formula; space group; system; theory; remark; result
NiV₂Se₄ (010); C2/m; 8.3 Å film; SevenNet-l3i5 (machine-learned potential); -; surface energy 0.49 J/m²
HgZn2S2Se; P3m1; -; Stillinger-Weber (force field); without LO-TO splitting; highest zone-center phonon 433 cm⁻¹
CuSe₂Cl; P2₁/c; two-dimensional structure, 2 layers; PBEsol+D3; -; ionization energy 5.55 eV
GeSiO₄ (010); Cmmm; 15.3 Å film; GW (G0W0@r2SCAN); -; calculated band gap 5.69 eV
Zr₂Al₂Si₂C₅; R3̄m; carbon-site oxygen (O_C) (4-fold site), 1 in 15; r2SCAN; -; "lattice constant a 3.262 Å; lattice constant c 41.48 Å; mean distance from the doped site to its 4 nearest neighbours 1.967 Å; change in volume per atom 0.966 %"
ScZrPSe; R3m; -; HSE06; -; "density of states within about 0.2 eV of the Fermi level 0.224 states/eV per atom; mean Fermi velocity 3.660 10⁵ m/s"
Sr₃IrN₃ (0001); P6₃/m; 5.2 Å film; HSE06; doubtful: it includes the strain energy of another functional's geometry; surface energy 0.69 J/m²
CaNiSb₂; P4/nmm; -; SevenNet-0 (machine-learned potential); -; formation energy -0.55 eV per atom